1. monoclinic ZrO2 [P21/c], C on O's site next to Ti on Zr's site, charge -2, on the O site with 4 Zr at 2.15 to 2.27 Å: DFT (r2SCAN) (remark: such values missed their lab check) O 1s E$_{B}$(defective) − E$_{B}$(pristine) in the initial-state picture for an atom 2.2 Å from the defect centre -0.44 eV, initial-state O 1s core-level binding-energy shift relative to the perfect crystal (single atom 2.3 Å from the defect center, lower value of the 2 inequivalent sites at that distance) -0.48 eV, initial-state ΔE$_{B}$(O 1s) w.r.t. perfect crystal (one atom at r = 2.3 Å from defect center, higher-valued of 2 site types at this r) -0.29 eV, O 1s E$_{B}$(defective) − E$_{B}$(pristine) in the initial-state picture for an atom 2.4 Å from the defect centre -0.38 eV, O 1s E$_{B}$(defective) − E$_{B}$(pristine) in the initial-state picture for an atom 3.0 Å from the defect centre -0.47 eV, O 1s E$_{B}$(defective) − E$_{B}$(pristine) in the initial-state picture for an atom 3.1 Å from the defect centre -0.38 eV
2. baddeleyite-type hafnia, complex of the O vacancy and an Y-for-Hf substitution, defect charge +1, O site with CN = 3, host d(O–Hf) = 2.04–2.14 Å: DFT (r2SCAN) (remark: such values missed their lab check) O 1s E$_{B}$(defective) − E$_{B}$(pristine) in the initial-state picture for an atom 4.5 Å from the defect centre 0.46 eV, O 1s E$_{B}$(defective) − E$_{B}$(pristine) in the initial-state picture for an atom 4.7 Å from the defect centre 0.33 eV, O 1s E$_{B}$(defective) − E$_{B}$(pristine) in the initial-state picture for an atom 5.1 Å from the defect centre 0.66 eV
3. ordered Hf$_{0.5}$Zr$_{0.5}$O$_{2}$ [Pc], complex of a Ta-for-Hf substitution and an Al-for-Hf substitution, polar o-phase, (001) planes stacked Hf/Zr/Hf/Zr, q = 0: DFT (r2SCAN) (remark: such values missed their lab check) initial-state ΔE$_{B}$(O 1s) w.r.t. perfect crystal (one atom at r = 3.7 Å from defect center, higher-valued of 2 site types at this r) 0.52 eV
4. HfSiO4 [I41/amd], P on Si's site next to interstitial H, charge -2: DFT (r2SCAN) (remark: such values missed their lab check) O 1s E$_{B}$(defective) − E$_{B}$(pristine) in the initial-state picture for an atom 1.4 Å from the defect centre -0.06 eV, initial-state O 1s core-level binding-energy shift relative to the perfect crystal (single atom 2.0 Å from the defect center, lower value of the 2 inequivalent sites at that distance) -0.08 eV, initial-state ΔE$_{B}$(O 1s) w.r.t. perfect crystal (one atom at r = 2.0 Å from defect center, higher-valued of 2 site types at this r) 0.06 eV, O 1s E$_{B}$(defective) − E$_{B}$(pristine) in the initial-state picture for an atom 2.3 Å from the defect centre -1.25 eV, O 1s E$_{B}$(defective) − E$_{B}$(pristine) in the initial-state picture for an atom 2.5 Å from the defect centre -1.27 eV, O 1s E$_{B}$(defective) − E$_{B}$(pristine) in the initial-state picture for an atom 2.7 Å from the defect centre -1.13 eV